With r²SCAN+rVV10, we obtain for the (102) surface plane of ZnBeSe<sub>2</sub> (I-42d, no. 122) a surface energy of 0.62 J/m2.
With r2SCAN, we obtain for the (130) surface of La3AgN (Cmcm) a surface energy of 0.68 J/m2.
Calculations on the (013) surface of Mn3Fe (Pmmm) with r2SCAN yield a surface energy of 1.92 J/m2.
With r2SCAN, we obtain for the (112) surface plane of Tl<sub>24</sub>Zn<sub>7</sub>SnCl<sub>40</sub> (I-4m2, no. 119) a surface energy of 0.19 J/m2.
With r2SCAN, we obtain for the (211) surface plane of Rb<sub>2</sub>ZnGeTe<sub>4</sub> (I-42m, no. 121) a surface energy of 0.25 J/m2.
With r2SCAN, we obtain for the (021) surface plane of ordered PbIn<sub>1.875</sub>Ga<sub>0.125</sub>O<sub>5</sub> (Cm, no. 8) a surface energy of 0.75 J/m2.
Calculations on the (10-10) surface plane of Ta<sub>2</sub>CuGa<sub>3</sub> (P6<sub>3</sub>/mmc, no. 194) with PBEsol yield a surface energy of 1.87 J/m2.
With r2SCAN, we obtain for the (0001) surface plane of Sr<sub>7</sub>Ag<sub>3</sub> (P6<sub>3</sub>mc, no. 186) a surface energy of 0.49 J/m2.